Calculated properties

Task: estimate the RPBE//rev-vdW-DF2 result for Ni(CO)4 adsorbed on Ni/Si-terminated NiSi(111) precovered with 5.2 Cl per nm² (1.16 nm² cell) (remark: the same calculation in rev-vdW-DF2 missed its lab check on clean surfaces; an adsorbed state may be short-lived).
Answer: adsorption energy, with more negative values meaning stronger binding 0.23 eV